With ωB97X-D3(BJ), we obtain for gaseous AlHCl2⁺ (doublet, cation of: dichlorohydridoaluminium) a Al-H distance of 2.083 Å, a Al-Cl distance (center to ligand) of 2.005 Å, a Cl-Al-Cl angle of 165 degrees, a smallest Cl-Al-H angle of 97 degrees and a largest Cl-Al-H angle of 98 degrees.
With DFT (r2SCAN), we obtain for Os replacing Ga in gallium nitride (GaN) (net spin moment: 2 μB for charge +3, 1 μB for charge +2) (remark: such values missed their lab check) a relaxation energy (charge +3, from the geometry of charge +2) of 0.48 eV, a Huang Rhys factor (charge +3, from the geometry of charge +2) of 12, an effective phonon energy (charge +3, along the +3/+2 configuration coordinate) of 32 meV, a relaxation energy (charge +2, from the geometry of charge +3) of 0.47 eV, a Huang Rhys factor (charge +2, from the geometry of charge +3) of 12 and an effective phonon energy (charge +2, along the +3/+2 configuration coordinate) of 32 meV.
Calculations on O in an interstitial position complexed with O in an interstitial position in 4H-silicon carbide (4H polytype, charge -2, atom: Si with 2 O at 1.63 to 1.77 Å and 3 C at 1.88 to 2.00 Å, 1.6 Å from the defect) with HSE06 ΔSCF on r2SCAN geometries (remark: such values missed their lab check; the frozen core may make Si's shifts 10 to 20% too large) yield a core-level Si 2p binding-energy shift (relative to the same site in the perfect crystal) of -0.68 eV and a core-level Si 2p binding-energy shift (relative to the mean over Si's sites in the perfect crystal) of -0.66 eV.
Calculations on a vacant Al site complexed with H in an interstitial position in rhombohedral LAO (lowest-energy configuration for each charge state) with hybrid DFT (HSE06) (remark: rough, as the host's stress is far from linear; not checked against measurements) yield a relaxation volume (charge -2, Fermi level at the valence band top) of 7.5 Å³, a relaxation volume (charge -2, Fermi level at the conduction band bottom) of 10.4 Å³, a slope of the formation energy with tensile biaxial strain in the (001) plane (charge -2, Fermi level at the valence band top) of -156 meV/%, a slope of the formation energy with tensile strain under uniaxial stress along [100] (charge -2, Fermi level at the valence band top, minimum over orientations) of -70 meV/% and a slope of the formation energy with tensile strain under uniaxial stress along [100] (charge -2, Fermi level at the valence band top, maximum over orientations) of -9 meV/%.